Relaxed structures from a DFT study of these cases:
- a Se vacancy with added H near the interface of amorphous Al2O3 on monolayer WSe2
- a Se vacancy near the interface of amorphous Al2O3 on monolayer WSe2

They can include metastable forms and reference structures, such as a clean host or a free molecule. Learned potentials proposed many of the starting structures, and made any amorphous part.

A periodic cell (Al64H9O100Se31W16, charge -1), relaxed in r2SCAN+rVV10:
220
Lattice="13.1978 0 0 0 11.4296 0 0 0 19.3007" pbc="T T T"
Se 10.893 0.805 1.447
Se 1.038 0.833 1.527
Se 7.562 0.837 1.508
Se 2.622 9.382 1.546
Se 5.939 9.394 1.54
Se 12.535 9.378 1.536
Se 4.284 0.827 1.557
Se 2.612 3.687 1.569
Se 5.915 3.693 1.563
Se 9.232 3.698 1.61
Se 0.956 6.516 1.608
Se 4.28 6.517 1.558
Se 7.615 6.521 1.574
Se 10.886 6.548 1.646
Se 9.24 9.435 1.557
Se 12.452 3.676 1.693
W 12.563 11.342 3.136
W 9.23 0.04 3.152
W 10.719 2.548 3.246
W 0.999 2.69 3.245
W 4.266 2.736 3.232
W 7.56 2.724 3.227
W 2.634 5.577 3.248
W 5.941 5.592 3.236
W 4.281 8.434 3.198
W 7.587 8.447 3.203
W 0.976 8.454 3.232
W 10.896 8.488 3.24
W 2.637 11.293 3.216
W 5.948 11.313 3.209
W 9.235 5.574 3.288
W 12.513 5.592 3.307
H 11.357 0.735 4.182
Se 5.924 9.396 4.849
Se 9.235 9.527 4.816
Se 0.958 0.803 4.88
Se 4.292 0.818 4.885
Se 7.62 0.85 4.905
Se 12.44 3.559 4.886
Se 2.619 3.67 4.919
Se 5.916 3.684 4.899
Se 0.991 6.546 4.917
Se 4.292 6.542 4.89
Se 7.583 6.564 4.913
Se 10.869 6.586 4.947
Se 2.65 9.385 4.876
Se 12.518 9.496 4.875
Se 9.199 3.592 4.957
H 1.321 7.422 7.02
H 1.671 11.037 7.013
H 9.467 6.229 7.373
O 12.26 0.61 7.66
H 7.391 8.562 7.712
O 6.904 9.399 7.816
O 9.64 10.328 7.785
O 1.424 10.537 7.803
O 1.321 2.286 7.914
O 9.378 5.453 7.932
O 1.243 7.61 7.977
Al 10.564 0.451 8.123
O 6.785 6.158 8.139
O 4.141 7.529 8.113
O 9.034 1.183 8.238
O 6.557 0.518 8.329
O 6.98 3.427 8.325
O 12.055 8.981 8.341
O 4.201 1.958 8.401
Al 12.891 2.196 8.432
O 11.543 3.223 8.371
O 11.967 5.997 8.374
Al 7.962 10.928 8.365
O 4.304 4.759 8.534
Al 5.25 8.954 8.484
Al 12.941 10.572 8.544
O 4.163 10.329 8.607
Al 5.286 3.322 8.694
Al 12.79 7.4 8.72
Al 10.825 4.747 8.834
Al 7.859 4.992 8.808
Al 5.279 6.327 8.887
Al 4.985 0.444 8.982
Al 2.645 7.343 9.031
Al 10.494 9.464 9.047
Al 2.526 2.034 9.07
Al 8.155 2.361 9.111
Al 2.379 10.302 9.349
O 9.216 3.732 9.543
O 11.288 11.047 9.656
O 5.852 8.038 9.826
O 2.234 5.868 9.879
O 9.67 8.23 9.88
O 2.621 0.498 10.012
O 0.645 10.107 10.006
O 8.264 10.51 10.11
O 13.075 1.749 10.217
Al 3.525 4.626 10.203
O 2.8 8.691 10.2
O 2.39 3.201 10.433
O 5.192 3.403 10.53
O 0.036 7.446 10.472
O 5.017 0.643 10.729
O 7.646 1.77 10.664
O 7.505 5.051 10.665
O 10.542 5.52 10.662
O 4.838 5.939 10.653
Al 11.878 0.73 11.14
Al 0.916 5.991 11.121
Al 8.421 8.979 11.112
Al 9.129 4.447 11.248
O 13.165 4.467 11.255
Al 10.593 7.268 11.282
Al 13.095 9.225 11.365
Al 8.462 0.3 11.452
Al 0.815 2.809 11.489
Al 5.651 7.657 11.496
O 10.155 0.931 11.648
Al 6.051 1.827 11.565
Al 5.94 4.757 11.593
Al 3.434 0.615 11.657
O 11.369 8.868 11.704
O 8.98 7.474 11.979
Al 2.902 8.684 11.99
O 6.794 8.934 12.025
O 10.348 3.48 12.156
Al 11.63 4.734 12.165
O 12.556 10.842 12.235
O 3.523 10.364 12.399
O 1.79 1.004 12.547
O 1.907 6.219 12.503
O 1.222 8.879 12.543
O 8.976 10.098 12.486
O 6.966 0.437 12.569
O 12.471 1.854 12.643
O 4.28 7.797 12.632
O 6.516 3.307 12.658
O 6.343 6.363 12.653
O 11.575 6.486 12.654
O 4.227 1.895 12.797
O 4.413 4.778 13.026
O 1.703 3.464 13.058
O 8.655 5.119 13.126
Al 10.733 10.004 13.068
Al 10.5 1.927 13.21
Al 8.006 6.755 13.161
Al 0.235 0.508 13.473
Al 7.265 9.663 13.604
Al 2.538 5.115 13.715
O 8.644 2.208 13.759
O 12.132 4.3 13.822
Al 4.9 6.479 13.809
Al 2.656 1.967 13.89
Al 5.119 3.228 13.919
O 10.722 0.082 14.045
Al 7.898 3.79 13.952
Al 3.861 10.384 14.133
Al 7.433 1.007 14.156
Al 11.717 7.074 14.289
Al 1.093 8.972 14.285
Al 0.393 3.555 14.367
O 7.794 8.041 14.353
O 10.88 8.694 14.374
O 5.49 9.962 14.624
O 0.409 10.552 14.702
O 3.467 6.206 14.835
O 2.792 9.109 14.847
O 7.84 10.866 14.793
O 3.255 0.466 14.865
O 6.06 1.819 14.935
O 0.867 1.873 14.853
O 6.456 4.327 14.87
O 0.123 7.649 14.944
O 10.892 2.33 14.965
O 3.58 3.21 14.95
O 1.322 4.907 15.044
Al 11.121 4.066 15.312
O 10.996 5.947 15.467
O 5.741 6.977 15.459
Al 10.563 0.665 15.728
O 9.263 4.178 15.837
Al 7.465 7.651 16.09
Al 10.476 8.959 16.121
O 12.701 3.618 16.238
Al 4.297 6.443 16.349
O 8.849 1.211 16.358
Al 5.681 10.154 16.406
O 12.175 0.544 16.523
O 9.319 7.717 16.518
O 9.848 10.496 16.545
Al 0.115 10.589 16.533
Al 8.152 10.916 16.545
Al 3.137 0.526 16.64
Al 6.52 4.709 16.576
Al 9.543 5.943 16.644
Al 5.996 1.773 16.708
Al 0.232 1.876 16.666
Al 3.524 3.483 16.711
Al 0.787 4.813 16.716
Al 2.941 8.973 16.67
Al 0.102 7.817 16.775
O 7.098 9.228 16.827
O 7.668 5.991 16.87
O 12.066 9.081 16.878
Al 8.87 2.827 16.973
O 4.743 4.804 16.996
O 1.256 9.182 17.004
O 3.987 10.393 16.966
O 6.509 0.159 17.085
O 1.437 0.497 17.064
O 4.247 1.881 17.158
O 7.067 3.116 17.258
O 1.911 3.583 17.32
O 3.644 7.611 17.37
O 0.3 6.277 17.464
O 10.188 2.833 18.11
O 10.333 5.432 18.121
H 11.749 2.303 18.337
H 10.365 3.783 18.331
H 11.193 5.824 18.307
O 12.746 2.139 18.395
H 13.095 2.821 18.994

A periodic cell (Al64H9O100Se31W16, net moment 1 μB), relaxed in r2SCAN+rVV10:
220
Lattice="13.1978 0 0 0 11.4296 0 0 0 19.3007" pbc="T T T"
Se 10.525 0.738 1.493
Se 12.158 9.274 1.534
Se 0.654 0.724 1.554
Se 3.912 0.731 1.592
Se 7.212 0.741 1.57
Se 2.233 3.586 1.601
Se 5.545 3.595 1.6
Se 8.851 3.609 1.609
Se 0.572 6.422 1.618
Se 3.896 6.426 1.582
Se 7.219 6.45 1.603
Se 2.246 9.288 1.582
Se 5.558 9.31 1.582
Se 8.855 9.348 1.581
Se 12.091 3.614 1.669
Se 10.493 6.468 1.656
W 12.171 11.201 3.139
W 10.416 2.548 3.247
W 3.905 8.334 3.236
W 7.211 8.373 3.248
W 2.26 11.201 3.248
W 8.896 11.318 3.213
W 0.583 2.615 3.262
W 3.89 2.635 3.265
W 7.209 2.637 3.261
W 2.243 5.487 3.267
W 5.554 5.503 3.264
W 8.848 5.495 3.301
W 12.127 5.499 3.319
W 0.582 8.347 3.251
W 10.506 8.404 3.259
W 5.569 11.219 3.258
H 10.097 0.954 4.243
Se 0.549 0.707 4.88
Se 3.903 0.729 4.928
Se 7.247 0.749 4.925
Se 12.084 3.505 4.929
Se 2.229 3.578 4.934
Se 5.548 3.59 4.928
Se 0.594 6.444 4.944
Se 3.898 6.44 4.922
Se 7.198 6.475 4.936
Se 2.259 9.28 4.896
Se 5.542 9.302 4.903
Se 8.869 9.4 4.881
Se 12.131 9.392 4.902
Se 8.845 3.546 4.96
Se 10.487 6.501 4.954
H 1.468 8.091 7.103
H 1.736 11.2 7.115
H 9.559 6.273 7.425
O 12.329 0.635 7.679
H 7.47 8.546 7.728
O 6.989 9.391 7.787
O 9.729 10.328 7.772
O 1.499 10.569 7.808
O 1.411 2.235 7.899
O 9.467 5.465 7.938
O 1.355 7.692 7.979
Al 10.639 0.449 8.136
O 6.884 6.171 8.143
O 4.241 7.543 8.1
O 9.112 1.191 8.211
O 6.631 0.496 8.31
O 7.075 3.433 8.316
O 12.045 6.05 8.343
O 12.157 9.014 8.331
O 4.294 1.968 8.393
Al 12.982 2.212 8.445
O 11.669 3.278 8.368
Al 8.043 10.921 8.362
O 4.402 4.771 8.522
Al 5.338 8.97 8.48
O 4.238 10.337 8.598
Al 13.019 10.61 8.583
Al 5.381 3.331 8.695
Al 12.894 7.434 8.707
Al 10.93 4.786 8.838
Al 7.952 5 8.816
Al 5.375 6.342 8.888
Al 5.067 0.449 8.98
Al 2.75 7.368 9.027
Al 10.586 9.465 9.04
Al 2.62 2.041 9.067
Al 8.257 2.376 9.108
Al 2.465 10.313 9.367
O 9.317 3.738 9.541
O 11.371 11.052 9.664
O 2.306 5.885 9.836
O 5.942 8.054 9.824
O 9.767 8.231 9.874
O 2.715 0.512 10.015
O 0.738 10.12 10.023
O 8.366 10.514 10.102
O 13.166 1.754 10.218
Al 3.603 4.649 10.18
O 2.905 8.703 10.21
O 2.474 3.221 10.413
O 5.287 3.41 10.525
O 0.127 7.456 10.462
O 7.737 1.769 10.648
O 4.916 5.95 10.646
O 5.109 0.648 10.725
O 7.598 5.055 10.664
O 10.645 5.532 10.655
Al 1.011 6.004 11.108
Al 8.527 8.987 11.116
Al 11.968 0.747 11.154
Al 9.231 4.46 11.244
O 0.066 4.478 11.252
Al 10.697 7.279 11.28
Al 8.557 0.308 11.448
Al 13.189 9.231 11.375
Al 0.912 2.819 11.493
Al 5.753 7.685 11.5
Al 6.143 1.836 11.552
Al 6.022 4.771 11.587
Al 3.53 0.623 11.661
O 10.246 0.949 11.651
O 11.463 8.881 11.699
O 9.085 7.483 11.979
Al 3 8.685 12
O 6.901 8.952 12.026
O 10.446 3.494 12.157
Al 11.731 4.744 12.168
O 12.645 10.852 12.245
O 3.616 10.374 12.402
O 1.885 1.021 12.544
O 2.032 6.231 12.471
O 1.318 8.886 12.547
O 9.078 10.114 12.484
O 7.062 0.453 12.562
O 12.568 1.867 12.64
O 6.61 3.314 12.648
O 6.447 6.379 12.643
O 11.684 6.498 12.648
O 4.388 7.814 12.64
O 4.324 1.907 12.794
O 4.523 4.791 13.026
O 1.807 3.48 13.054
O 8.755 5.128 13.125
Al 10.837 10.024 13.068
Al 10.595 1.943 13.22
Al 8.109 6.767 13.163
Al 0.332 0.525 13.474
Al 7.374 9.677 13.61
Al 2.649 5.136 13.704
O 8.742 2.222 13.776
O 12.233 4.31 13.821
Al 5.013 6.494 13.811
Al 2.755 1.982 13.889
Al 5.212 3.238 13.918
Al 7.967 3.792 13.904
O 10.819 0.103 14.048
Al 7.521 1.022 14.147
Al 3.966 10.4 14.133
Al 11.827 7.094 14.282
Al 1.197 8.996 14.288
Al 0.5 3.579 14.364
O 7.905 8.056 14.355
O 10.991 8.714 14.37
O 5.596 9.981 14.625
O 0.512 10.574 14.707
O 0.962 1.891 14.85
O 3.578 6.221 14.835
O 2.896 9.126 14.847
O 7.946 10.893 14.796
O 3.353 0.483 14.864
O 6.156 1.835 14.934
O 6.566 4.34 14.864
O 0.232 7.669 14.943
O 11.001 2.346 14.975
O 3.678 3.226 14.951
O 1.425 4.937 15.029
Al 11.23 4.087 15.317
O 11.117 5.973 15.465
O 5.859 6.985 15.46
Al 10.662 0.679 15.733
O 9.418 4.204 15.904
Al 7.582 7.666 16.096
Al 10.586 8.974 16.116
O 12.82 3.64 16.239
Al 4.411 6.46 16.349
O 8.977 1.231 16.406
Al 5.788 10.174 16.406
O 12.27 0.555 16.538
O 9.433 7.734 16.525
O 9.952 10.506 16.542
Al 0.219 10.605 16.537
Al 8.26 10.939 16.548
Al 3.24 0.55 16.638
Al 0.312 1.886 16.648
Al 6.643 4.73 16.569
Al 6.105 1.795 16.708
Al 3.642 3.512 16.712
Al 0.907 4.848 16.705
Al 9.676 5.961 16.66
Al 3.05 8.99 16.667
Al 0.208 7.838 16.769
O 7.204 9.246 16.831
O 7.791 6.008 16.885
O 12.174 9.103 16.88
Al 8.993 2.852 17.012
O 4.867 4.824 16.996
O 1.364 9.202 17.008
O 4.091 10.415 16.967
O 6.617 0.181 17.087
O 1.536 0.53 17.07
O 4.353 1.903 17.163
O 7.178 3.135 17.264
O 2.046 3.66 17.344
O 3.757 7.631 17.37
O 0.393 6.299 17.467
O 10.526 5.49 18.127
O 10.279 2.888 18.198
H 11.428 5.827 18.2
O 12.848 2.196 18.393
H 11.852 2.4 18.352
H 10.469 3.849 18.368
H 0.064 2.89 18.924

A periodic cell (Al64H9O100Se31W16, net moment 1 μB), relaxed in r2SCAN+rVV10:
220
Lattice="13.1978 0 0 0 11.4296 0 0 0 19.3007" pbc="T T T"
Se 0.977 0.938 1.52
Se 10.843 0.934 1.473
Se 7.538 0.95 1.53
Se 4.226 6.63 1.545
Se 2.57 9.501 1.537
Se 5.882 9.516 1.535
Se 12.482 9.482 1.498
Se 9.18 9.552 1.544
Se 4.234 0.942 1.551
Se 2.559 3.791 1.567
Se 5.87 3.802 1.566
Se 9.173 3.818 1.589
Se 12.419 3.818 1.634
Se 0.904 6.631 1.59
Se 7.549 6.651 1.566
Se 10.822 6.669 1.617
W 12.498 11.407 3.107
W 9.212 0.091 3.181
W 10.742 2.749 3.219
W 0.909 2.821 3.233
W 4.216 2.842 3.23
W 7.529 2.84 3.229
W 2.58 5.689 3.233
W 5.883 5.709 3.229
W 4.227 8.546 3.191
W 0.914 8.567 3.214
W 7.534 8.577 3.205
W 10.832 8.604 3.223
W 2.584 11.41 3.21
W 5.892 11.427 3.211
W 9.177 5.702 3.272
W 12.449 5.704 3.285
H 10.403 1.16 4.218
Se 9.189 9.601 4.84
Se 0.871 0.911 4.854
Se 4.229 0.931 4.887
Se 7.56 0.95 4.892
Se 9.168 3.746 4.928
Se 12.409 3.71 4.898
Se 2.556 3.78 4.905
Se 5.87 3.798 4.895
Se 0.93 6.66 4.892
Se 4.232 6.654 4.882
Se 7.522 6.685 4.904
Se 10.813 6.704 4.93
Se 2.589 9.496 4.863
Se 5.864 9.514 4.853
Se 12.455 9.597 4.867
H 1.349 7.476 7.03
H 1.668 11.123 7.081
H 9.486 6.243 7.429
O 12.26 0.579 7.662
H 7.397 8.476 7.771
O 6.92 9.324 7.809
O 9.652 10.281 7.789
O 1.427 10.527 7.801
O 1.337 2.22 7.904
O 9.395 5.429 7.931
O 1.268 7.605 7.993
Al 10.569 0.404 8.137
O 6.802 6.12 8.13
O 4.159 7.487 8.116
O 9.041 1.143 8.222
O 6.554 0.438 8.291
O 11.579 3.214 8.348
O 7.002 3.384 8.318
O 11.979 5.984 8.345
O 12.071 8.952 8.334
O 4.219 1.918 8.394
Al 12.905 2.161 8.437
Al 7.968 10.868 8.369
O 4.326 4.717 8.529
Al 5.262 8.914 8.495
O 4.166 10.284 8.599
Al 12.948 10.546 8.559
Al 5.308 3.279 8.699
Al 12.81 7.375 8.725
Al 10.852 4.727 8.831
Al 7.877 4.957 8.808
Al 5.298 6.286 8.89
Al 4.994 0.397 8.975
Al 2.668 7.308 9.044
Al 2.543 1.993 9.069
Al 8.187 2.332 9.111
Al 10.511 9.419 9.054
Al 2.387 10.262 9.353
O 9.244 3.699 9.535
O 11.301 11.008 9.661
O 5.871 7.995 9.832
O 2.245 5.827 9.872
O 9.684 8.185 9.88
O 2.635 0.458 10.011
O 0.659 10.061 10.008
O 8.278 10.465 10.111
O 13.086 1.71 10.214
Al 3.537 4.587 10.197
O 2.821 8.654 10.209
O 2.403 3.162 10.426
O 5.211 3.36 10.529
O 0.051 7.404 10.474
O 7.659 1.724 10.647
O 5.032 0.6 10.72
O 7.523 5.009 10.66
O 10.569 5.486 10.655
O 4.849 5.896 10.651
Al 11.892 0.696 11.149
Al 0.935 5.952 11.124
Al 8.44 8.937 11.121
Al 9.155 4.416 11.243
O 13.185 4.427 11.257
Al 10.614 7.23 11.286
Al 13.112 9.186 11.372
Al 8.477 0.26 11.451
Al 0.834 2.767 11.493
Al 5.672 7.625 11.506
O 10.168 0.897 11.649
Al 6.064 1.786 11.554
Al 5.953 4.721 11.59
Al 3.451 0.573 11.657
O 11.384 8.832 11.7
O 9.002 7.433 11.984
Al 2.921 8.642 11.999
O 6.815 8.898 12.033
O 10.367 3.444 12.154
Al 11.652 4.694 12.17
O 12.572 10.804 12.238
O 3.541 10.325 12.403
O 1.805 0.97 12.544
O 1.934 6.184 12.499
O 1.24 8.841 12.546
O 8.995 10.062 12.488
O 6.981 0.407 12.562
O 12.488 1.817 12.64
O 4.303 7.759 12.64
O 6.532 3.266 12.65
O 6.366 6.324 12.651
O 11.597 6.447 12.656
O 4.245 1.856 12.794
O 4.436 4.74 13.028
O 1.724 3.427 13.059
O 8.675 5.078 13.125
Al 10.752 9.968 13.07
Al 10.517 1.892 13.216
Al 8.028 6.715 13.169
Al 0.252 0.471 13.474
Al 7.289 9.621 13.615
Al 2.563 5.082 13.716
O 8.661 2.171 13.773
O 12.151 4.26 13.826
Al 4.927 6.439 13.815
Al 2.674 1.93 13.888
Al 5.13 3.188 13.918
Al 7.89 3.743 13.91
O 10.741 0.049 14.046
Al 7.441 0.971 14.149
Al 3.882 10.349 14.135
Al 11.744 7.037 14.29
Al 1.115 8.939 14.287
Al 0.416 3.523 14.367
O 7.821 8.003 14.361
O 10.906 8.658 14.374
O 5.512 9.927 14.63
O 0.428 10.517 14.707
O 3.494 6.168 14.841
O 7.86 10.839 14.796
O 3.27 0.431 14.866
O 0.878 1.836 14.852
O 6.074 1.784 14.934
O 6.483 4.289 14.866
O 0.15 7.613 14.949
O 2.813 9.074 14.85
O 10.916 2.293 14.974
O 3.595 3.173 14.952
O 1.342 4.876 15.042
Al 11.145 4.033 15.319
O 11.035 5.918 15.479
O 5.773 6.933 15.466
Al 10.578 0.624 15.73
O 9.326 4.154 15.892
Al 7.495 7.613 16.101
Al 10.5 8.919 16.119
O 12.731 3.583 16.246
O 8.889 1.176 16.395
Al 4.325 6.408 16.355
Al 5.702 10.122 16.411
O 12.185 0.497 16.535
O 9.345 7.68 16.529
Al 0.133 10.547 16.536
O 9.866 10.453 16.542
Al 8.174 10.885 16.548
Al 3.153 0.496 16.639
Al 6.553 4.677 16.571
Al 6.018 1.741 16.707
Al 0.227 1.828 16.652
Al 3.552 3.457 16.714
Al 0.817 4.788 16.715
Al 9.584 5.908 16.666
Al 2.963 8.938 16.67
Al 0.122 7.78 16.775
O 7.119 9.194 16.834
O 7.701 5.954 16.891
O 12.088 9.044 16.884
Al 8.903 2.797 16.996
O 4.778 4.77 17
O 1.278 9.145 17.014
O 4.005 10.363 16.971
O 6.532 0.128 17.091
O 1.45 0.471 17.071
O 4.267 1.85 17.162
O 7.093 3.081 17.261
O 1.955 3.594 17.35
O 3.671 7.578 17.375
O 0.304 6.24 17.476
O 10.412 5.441 18.149
O 10.199 2.834 18.168
H 11.318 5.77 18.216
H 11.746 2.323 18.329
H 10.384 3.795 18.345
O 12.744 2.127 18.393
H 13.128 2.849 18.913

A periodic cell (Al64H9O100Se31W16, charge +1), relaxed in r2SCAN+rVV10:
220
Lattice="13.1978 0 0 0 11.4296 0 0 0 19.3007" pbc="T T T"
Se 10.36 0.855 1.447
Se 8.697 9.442 1.546
Se 0.46 0.8 1.593
Se 3.748 0.83 1.595
Se 7.064 0.832 1.556
Se 2.089 3.688 1.595
Se 5.406 3.688 1.594
Se 8.723 3.712 1.582
Se 11.963 3.733 1.623
Se 3.746 6.532 1.573
Se 7.064 6.549 1.583
Se 0.425 6.555 1.605
Se 10.346 6.583 1.623
Se 2.092 9.404 1.588
Se 5.401 9.413 1.573
Se 12.007 9.444 1.56
W 7.09 2.728 3.241
W 10.341 2.668 3.205
W 3.755 8.437 3.234
W 7.061 8.471 3.234
W 10.349 8.52 3.241
W 8.771 11.365 3.176
W 11.932 11.36 3.195
W 0.421 2.726 3.252
W 3.747 2.735 3.262
W 2.091 5.597 3.255
W 5.409 5.602 3.251
W 8.706 5.604 3.276
W 11.98 5.613 3.294
W 0.43 8.47 3.259
W 2.103 11.303 3.269
W 5.419 11.317 3.251
H 10.34 0.842 4.13
Se 0.39 0.832 4.891
Se 3.764 0.836 4.932
Se 7.132 0.835 4.893
Se 8.738 3.641 4.917
Se 11.951 3.636 4.922
Se 2.08 3.686 4.924
Se 5.423 3.684 4.913
Se 3.751 6.537 4.914
Se 0.44 6.553 4.933
Se 7.054 6.57 4.921
Se 10.339 6.612 4.932
Se 2.113 9.38 4.906
Se 5.4 9.403 4.9
Se 8.716 9.487 4.872
Se 11.961 9.497 4.906
H 1.504 8.172 7.152
H 1.746 11.311 7.236
H 9.6 6.266 7.469
O 12.351 0.597 7.684
H 7.491 8.46 7.77
O 7.022 9.315 7.776
O 9.762 10.273 7.767
O 1.527 10.563 7.812
O 1.454 2.139 7.883
O 9.511 5.428 7.928
O 1.402 7.672 7.975
Al 10.665 0.394 8.148
O 6.928 6.129 8.132
O 4.285 7.499 8.096
O 9.143 1.144 8.198
O 6.654 0.414 8.273
O 11.738 3.266 8.337
O 7.122 3.386 8.307
O 12.079 6.032 8.314
O 12.202 8.981 8.316
O 4.337 1.922 8.386
Al 13.022 2.169 8.447
Al 8.072 10.857 8.363
O 4.449 4.725 8.513
Al 5.372 8.928 8.49
O 4.264 10.289 8.596
Al 13.05 10.579 8.605
Al 5.427 3.285 8.699
Al 12.938 7.403 8.707
Al 10.982 4.759 8.832
Al 7.996 4.958 8.812
Al 5.421 6.299 8.888
Al 5.102 0.398 8.975
Al 2.795 7.329 9.026
Al 10.627 9.413 9.036
Al 2.665 1.994 9.066
Al 8.312 2.339 9.106
Al 2.497 10.269 9.379
O 9.372 3.698 9.533
O 11.403 11.003 9.667
O 2.337 5.842 9.817
O 5.983 8.007 9.827
O 9.809 8.182 9.871
O 2.753 0.47 10.018
O 0.774 10.071 10.031
O 8.405 10.466 10.1
O 0.003 1.711 10.213
Al 3.638 4.61 10.168
O 2.944 8.657 10.214
O 2.507 3.183 10.397
O 5.329 3.363 10.521
O 0.159 7.412 10.463
O 7.773 1.719 10.631
O 10.696 5.495 10.647
O 4.95 5.902 10.64
O 5.15 0.6 10.718
O 7.641 5.007 10.654
Al 1.053 5.963 11.103
Al 8.573 8.944 11.122
Al 12.005 0.71 11.163
Al 9.28 4.424 11.238
O 0.11 4.437 11.251
Al 10.744 7.238 11.283
Al 8.597 0.265 11.446
Al 0.029 9.189 11.386
Al 6.181 1.793 11.544
Al 0.953 2.775 11.495
Al 5.8 7.651 11.507
Al 6.06 4.731 11.581
Al 3.573 0.576 11.662
O 10.283 0.913 11.651
O 11.5 8.843 11.701
O 9.131 7.44 11.98
Al 3.037 8.628 12.008
O 6.947 8.915 12.03
O 10.489 3.455 12.154
Al 11.776 4.704 12.169
O 12.683 10.813 12.251
O 3.653 10.327 12.402
O 1.924 0.985 12.54
O 2.09 6.199 12.454
O 9.122 10.077 12.486
O 7.104 0.418 12.556
O 12.611 1.831 12.636
O 6.651 3.271 12.639
O 6.494 6.338 12.637
O 4.437 7.773 12.646
O 1.355 8.843 12.554
O 11.727 6.459 12.652
O 4.367 1.864 12.789
O 1.854 3.444 13.049
O 4.569 4.751 13.025
O 8.8 5.087 13.12
Al 10.88 9.988 13.072
Al 10.636 1.908 13.225
Al 8.155 6.726 13.166
Al 0.373 0.489 13.476
Al 7.421 9.637 13.615
Al 2.699 5.104 13.696
O 8.784 2.186 13.784
O 12.277 4.272 13.822
Al 5.066 6.452 13.813
Al 2.799 1.944 13.885
Al 5.253 3.197 13.915
Al 7.996 3.749 13.878
O 10.864 0.07 14.052
Al 7.558 0.985 14.141
Al 4.01 10.36 14.131
Al 11.875 7.058 14.285
Al 1.24 8.964 14.293
Al 0.548 3.547 14.359
O 7.954 8.017 14.359
O 11.04 8.679 14.374
O 5.642 9.944 14.626
O 0.554 10.542 14.715
O 1.002 1.857 14.848
O 3.627 6.184 14.834
O 2.939 9.09 14.85
O 7.99 10.862 14.797
O 3.393 0.444 14.862
O 6.196 1.799 14.931
O 6.615 4.302 14.858
O 11.049 2.312 14.981
O 3.721 3.186 14.95
O 1.471 4.909 15.019
O 0.279 7.635 14.95
Al 11.279 4.055 15.319
O 11.174 5.942 15.477
O 5.913 6.939 15.465
Al 10.707 0.644 15.738
O 9.491 4.176 15.94
Al 7.633 7.629 16.102
Al 10.634 8.938 16.119
O 12.873 3.612 16.239
Al 4.459 6.425 16.35
O 9.035 1.198 16.432
Al 5.834 10.142 16.406
O 9.482 7.7 16.536
O 9.997 10.469 16.544
Al 0.263 10.572 16.543
Al 8.307 10.908 16.549
Al 3.283 0.518 16.634
O 12.31 0.522 16.558
Al 0.347 1.853 16.639
Al 6.692 4.7 16.561
Al 6.149 1.763 16.705
Al 3.691 3.482 16.709
Al 0.962 4.825 16.695
Al 9.734 5.929 16.677
Al 3.096 8.956 16.666
Al 0.254 7.805 16.772
O 7.249 9.211 16.835
O 7.844 5.972 16.899
O 12.22 9.069 16.893
Al 9.039 2.823 17.026
O 4.918 4.79 16.996
O 1.412 9.17 17.018
O 4.135 10.383 16.971
O 6.663 0.149 17.09
O 1.578 0.507 17.079
O 4.397 1.87 17.165
O 7.223 3.103 17.265
O 2.104 3.654 17.356
O 3.806 7.597 17.373
O 0.439 6.266 17.477
O 10.3 2.886 18.246
O 10.6 5.49 18.157
H 11.52 5.789 18.166
H 11.895 2.422 18.349
O 12.89 2.216 18.396
H 10.495 3.853 18.383
H 0.122 2.957 18.844
